DFT results

| crystal | symmetry | method | remark | result |
|---|---|---|---|---|
| rhombohedral Ag1 B1 | #166 | DFT (r2SCAN) | - | crystal density 7.993 g/cc; mean NN distance 2.197 Å; lattice parameter a 2.993 Å; cell parameter along the c axis 19.06 Å; Ag-site bond length averaged over the 6 nearest neighbours 2.668 Å |
| Li3MoS3F3 | R3 | DFT (LDA) | doubtful: it includes the strain energy of another functional's geometry | ΔHf -1.9 eV atom⁻¹ |